DFT results

[Cu(C₄H₁₃N₃)(H₂O)₂]2+ in water, square pyramidal, doublet, ligand bound by 3 amine N; ligand, in any protonation state: diethylenetriamine
functional: ωB97M-V/SMD//B3LYP-D4 with no outer waters
lowest Wiberg bond order from Cu to the ligand's amine N: 0.24
highest Wiberg bond order from Cu to the ligand's amine N: 0.27
min. Cu–O(aqua) Wiberg bond order (WBO): 0.07
highest Wiberg bond index (WBI) between Cu and a coordinated water molecule: 0.15